Simulation summary

With DFT (r2SCAN), we obtain for Li2SnGeS4 [Cm] a lattice constant a of 8.332 Å, a lattice constant b of 9.195 Å and a lattice constant c of 5.953 Å.
With DFT (r2SCAN), we obtain for Cr4AgZnTe8 [#216] a lattice constant a of 11.45 Å, a density of 6.204 g/cm³, a mean distance to the nearest neighbour of 2.699 Å and a mean distance from Te to its 4 nearest neighbours of 2.732 Å.
With r2SCAN+rVV10, we obtain for a niobium substitutional on molybdenum (next to 4 S and 2 Se) in Mo2V2S3Se5 [#6] (sublattice concentration 1/4) a lattice constant a of 5.709 Å, a lattice constant b of 3.281 Å, a lattice constant c of 12.61 Å, a mean distance from the doped site to its 6 nearest neighbours of 2.492 Å and a change in volume per atom of 1.978 %.
With DFT (r2SCAN), we obtain for InGa4N5 [#44] a lattice constant a of 3.240 Å, a lattice constant b of 16.29 Å and a lattice constant c of 4.594 Å.